DFT results

formula, case, method, remark, "core-level Ge 3d5/2 binding energy (from the vacuum level of the adsorbate-free surface, calibrated to one measured line) [eV]", core-level Ge 3d5/2 binding-energy shift (relative to the substrate's own line) [eV]
"Ge(100)(2×1) with 0.5 ML OH and 0.5 ML H paired on each dimer, with OH confined to one side of the row", "surface Ge atom (bonded to H and 2 Ge, and to O of the adsorbate; 1.6 Å below the adsorbate-free surface's top heavy atom) beside reacted O3 (split into O (on Ge) and O2 (on Ge)), adsorbate coverage of 0.78 per nm²", PBEsol ΔSCF on r²SCAN+rVV10 geometries, a 3p hole stands in for the 3d one; other products may be lower, 34.52, 0.65